Calculated properties

| Compound | Case | Method | Remark | Average ICOHP of the F-C bonds for added F coordinated to 1 C [eV] | avg. F-C bond order from ICOBI, added F on 1 C |
|---|---|---|---|---|---|
| F/diamond(100), coverage 19.8 F nm⁻², adsorbed on the clean 2×1 reconstruction with symmetric dimers | surface unit cell of 1.01 nm² | r2SCAN+rVV10 | a rebuilt layer, which a real surface needn't reach; from a provisional projection; r2SCAN+rVV10's magnetism here may be an artefact; this coverage is unstable against its neighbours, or a lower structure was missed | -13.21 | 0.92 |